{"compound": "alpha-quartz SiO2", "space_group": "P3221", "system": "C on Si's site next to Hf on Si's site, charge +1, spin 1/2, about C1 symmetry, nucleus: O with 1 Si at 1.68 Å, with the most spin", "method": "r2SCAN on HSE06 geometries", "remark": "in a test radical the isotropic part was over 25% off the all-electron value", "isotropic ¹⁷O hyperfine coupling a [MHz]": -96.4, "axial ¹⁷O hyperfine coupling b (A∥ = a + 2b) [MHz]": -130}
{"compound": "bare (001) surface of C54-TiSi2", "system": "surface Ti atom (bonded to 8 Si, and to O and C of the adsorbate; level with the adsorbate-free surface's top heavy atom) beside reacted W(CO)6 (split into C6O5W (on Si and Ti) and O (on Si and Ti)), coverage = 0.64/nm2", "method": "r2SCAN on r2SCAN+rVV10 geometries", "remark": "the thin slab distorts; the surface is metastable, as it has a lower form; other products may be lower", "Bader charge of Ti (ground state) [e]": 1.35, "Bader charge of Ti (with the core hole, counting its charge) [e]": 0.95}
{"compound": "non-crystalline Ga-Zn oxide of metal composition Ga:Zn = 1:5", "system": "O atom (bonded to 3 Zn; to 4 Zn without the defect; 3.16 Å from the defect) at interstitial H (charge -1; as a hydroxyl; nearest metals Zn at 2.4 Å, Zn at 2.5 Å, Zn at 2.5 Å, Zn at 2.6 Å and Ga at 2.8 Å)", "method": "DFT-r2SCAN", "remark": "not checked against measurements; a learned potential made the glass; metals trap two of the electrons, and in HSE06 such forms are almost never as stable as charge +1; includes a lasting rearrangement of the glass; without the cell's charged background, about 0.2 eV higher per unit of positive charge; with the core hole its sign may differ", "initial-state O 1s binding-energy shift (relative to its element's mean in the defect-free film) [eV]": -0.98, "initial-state O 1s binding-energy shift (relative to the same atom without the defect) [eV]": -0.53}
{"compound": "In substituting for Si near the a-SiO2/a-InGaZnO4 interface", "system": "4-coordinated site (all O) in amorphous SiO2, 0.2 Å away from interface 1", "method": "DFT-HSE06", "remark": "one site in one model", "net spin moment (charge state -1) [μB]": 0.00, "length of the In atom's shortest bond, to O (charge state -1) [Å]": 1.954, "intrinsic atomic orbital (IAO) charge of the In atom (charge state -1) [e]": 1.25}
{"compound": "8-cation-layer unsupported (100) slab of anatase TiO2 (space group I41/amd)", "system": "2×1 lateral cell, per face 2 × 3 O taken out and 2 × 2 N put in their place, per 72 Å² cell", "method": "one-shot HSE06 on r2SCAN+rVV10 orbitals and geometries", "remark": "not checked against measurements; one-shot gaps come out too wide in this compound; the k-mesh can miss a band edge", "electron affinity (mean of both faces) [eV]": 3.16, "computed band gap (counting any surface states) [eV]": 3.47}
{"compound": "β-silicon nitride", "system": "interstitial carbon, -2 charge state, 1 × 10²⁰ defects per cm³, excluding scattering by free carriers, isotropic average", "method": "HSE06 (partly with r2SCAN force constants) + T-matrix and Boltzmann transport", "remark": "the same calculation in r2SCAN missed its lab check on dopants that give free carriers; the defect's scattering is probably a little low; this method makes the pure crystal's conductivity far too high; a defect's relative effect may be much too large", "reduction of the lattice thermal conductivity at 300 K [%]": 58}
{"compound": "α-Al2O3", "space_group": "R-3c", "system": "Hf on Al's site next to interstitial O, charge +2, spin 1/2, about C1 symmetry, nucleus: O with 4 Al at 1.88 to 2.08 Å and 1 O at 2.16 Å, 2.16 Å from the atom with the most spin", "method": "r2SCAN on HSE06 geometries", "remark": "in a test radical the isotropic part was over 25% off the all-electron value", "isotropic ¹⁷O hyperfine coupling a [MHz]": -47.2, "axial ¹⁷O hyperfine coupling b (A∥ = a + 2b) [MHz]": -41.5}
{"compound": "amorphous In-Zn oxide (In:Zn = 5:1)", "system": "O atom (neighbours Zn at 2.07 Å (which has 4 O), In at 2.20 Å (5 O), In at 2.21 Å (6 O), In at 2.27 Å (5 O)), defect-free, quenched sample 3, 1 eV broadening, energy scale calibrated to ZnO's measured peak", "method": "LAK with a full core hole on r2SCAN geometries", "remark": "such values missed their lab check; a learned potential made the glass", "onset of the O K-edge absorption (where the cross-section reaches 0.25 Mb) [eV]": 531.40, "centroid of the O K-edge absorption (over 528 to 548 eV) [eV]": 538.03, "peak energy of the O K-edge absorption (1st of 3 peaks) [eV]": 532.8, "peak energy of the O K-edge absorption (2nd of 3 peaks) [eV]": 535.4, "peak energy of the O K-edge absorption (3rd of 3 peaks) [eV]": 538.6}
{"compound": "perovskite-type PbTiO3", "system": "(111) film, ε∥ = +2% (biaxial), Cm, pc axes a ≤ b ≤ c, single domain at 0 K, clamped", "method": "DFT (LDA)", "remark": "the same calculation in r2SCAN+rVV10 missed its lab check; the cell is polar, so this may be a frozen ferroelectric's response", "mean static permittivity": 209, "static permittivity normal to the film": 186, "static permittivity along a": 284, "static permittivity along b": 284, "static permittivity along c": 60.2}
{"compound": "a (111) superlattice of rock-salt MgO and BeO", "system": "4 and 2 cation planes in turn, stress-free, space group P21/m, pseudocubic axes a ≤ b ≤ c", "method": "r2SCAN+rVV10", "remark": "this method missed its lab check", "soft-mode frequency along a [cm-1]": 449, "soft-mode frequency along b [cm-1]": 449, "soft-mode frequency along c [cm-1]": 341, "soft-mode share of the ionic permittivity along a": 0.19, "soft-mode share of the ionic permittivity along b": 0.19, "soft-mode share of the ionic permittivity along c": 0.38}
{"compound": "bilayer of H-WSTe (S-W-Te from the bottom) in AbA AbA stacking", "system": "sites labeled bottom to top, uppercase for anions and lowercase for cations", "method": "HSE06-D3(BJ) on r2SCAN+rVV10 geometries", "remark": "not checked against measurements; sensitive to the layer spacing, which this method didn't relax", "energy relative to AbA BcB stacking [meV per unit cell]": 160.86}
{"compound": "product complex of the gas-phase ligand exchange Ru(CH2CHCH2)2(cod) + SiH2Cl2 → Ru(CH2CHCH2)(cod)Cl + SiH2ClCH2CHCH2", "system": "singlet; cod: 1,5-cyclooctadiene", "method": "r2SCAN-D4//ωB97X-D3(BJ)", "remark": "not checked against measurements", "enthalpy at 298 K relative to the separated reactants [kJ/mol]": 14.5}
{"compound": "Ta5N6", "space_group": "P63/mcm", "system": "germanium-for-tantalum substitution, most favorable crystallographically distinct site", "method": "RPBE on r2SCAN geometries", "remark": "not checked against measurements", "solution energy (against bulk Ge and bulk Ta) [eV]": 3.44}
{"compound": "layered hexagonal (held flat) Al0.75Sc0.25N with C on 4.17% of the anion sites and O on 4.17% of the anion sites", "system": "stress-free, one quasi-random Al36Sc12C2N44O2 cell", "method": "DFT (LDA)", "remark": "the same calculation in HSE06 missed its lab check", "computed band gap (counting any defect levels) [eV]": 1.40}
{"compound": "C-type (bixbyite) Y2O3(111) without adsorbates", "system": "O atom (in CHO2; bonded to C, and to Y of the surface) of reacted HCOOH (split into CHO2 (on Y) and H (on O)), coverage = 0.52/nm2", "method": "r2SCAN on r2SCAN+rVV10 geometries", "remark": "other products may be lower", "Bader charge of O (ground state) [e]": -1.26}
{"compound": "scandium trialuminide", "space_group": "Pm-3m", "system": "Sc_Al at the (111) CTB, mirror-related twin domains, vs. its bulk position", "method": "PBEsol on rescaled r2SCAN geometries (VASP)", "remark": "not checked against measurements", "site energy (0.0 Å from the fault's middle, beside 8 Al and 4 Sc) [eV]": 0.020, "site energy (2.3 Å from the fault's middle, beside 8 Al and 4 Sc) [eV]": -0.075}